Computed values

At the HSEsol level, Na2SnBr3I3 (Fmm2) shows a computed E<sub>gap</sub> of 1.4 eV.

At the HSE level, TlGaSeTe (P-3m1, no. 164) shows a computed E<sub>gap</sub> of 0.0 eV.

According to HSEsol, HfZrGe<sub>2</sub>O<sub>8</sub> (Pmmm, no. 47) has a computed E<sub>gap</sub> of 2.5 eV.

At the GGA-PBE level, barium nickel cadmium carbide (Ba<sub>2</sub>NiCdC<sub>6</sub>) (Fm-3m, no. 225) shows a computed E<sub>gap</sub> of 0.0 eV.